{"compound": "amorphous Fe66B34", "method": "r2SCAN meta-GGA", "remark": "a learned potential made the glass", "density [g/cm³]": 7.09}
{"compound": "amorphous ZrO2", "system": "interstitial Ag, mean over sites", "method": "HSE06 hybrid DFT", "remark": "this method missed its lab check; a learned potential made the glass; often inside a band", "vertical level above valence band (charge +2 to +3) [eV]": -0.32, "vertical level below conduction band (charge +2 to +3) [eV]": 5.60, "vertical level above valence band (charge +1 to +2) [eV]": 0.01, "vertical level below conduction band (charge +1 to +2) [eV]": 5.25}
{"compound": "In16.1Ga14Zn12.3O57.5 glass", "method": "r2SCAN+rVV10", "remark": "a learned potential made the glass; this method failed its lab check; its conductivities tend to be low", "Allen-Feldman thermal conductivity (600 K) [W/(m K)]": 0.899}
{"compound": "amorphous Hf69Lu24Zr7 oxide", "method": "r2SCAN+rVV10", "remark": "a learned potential made the glass", "electronic dielectric constant": 4.28, "static dielectric constant": 18.9}
{"compound": "SiC1.703 glass (ρ = 2.143 g/cm³)", "method": "r2SCAN+rVV10", "remark": "a learned potential made the glass", "harmonic heat capacity (100 K) [J/(g K)]": 0.210, "harmonic heat capacity (150 K) [J/(g K)]": 0.385, "harmonic heat capacity (200 K) [J/(g K)]": 0.544, "harmonic heat capacity (250 K) [J/(g K)]": 0.678, "harmonic heat capacity (300 K) [J/(g K)]": 0.788, "harmonic heat capacity (400 K) [J/(g K)]": 0.953}
{"compound": "amorphous Al68Hf17Si15 oxide", "method": "r2SCAN with HSE06's shift", "remark": "a learned potential made the glass", "computed Tauc gap [eV]": 5.933, "refractive index at 633 nm": 1.732}
{"compound": "SiB1.125C9.75N0.625 glass (ρ = 3.133 g/cm³)", "method": "r2SCAN with HSE06's shift", "remark": "a learned potential made the glass; this method failed a lab check: refractive index", "refractive index at 633 nm": 2.889}
{"compound": "Al24.3Si8.8Ta3.7O63.2 glass", "method": "r2SCAN meta-GGA", "remark": "a learned potential made the glass", "formation energy [eV/atom]": -3.029}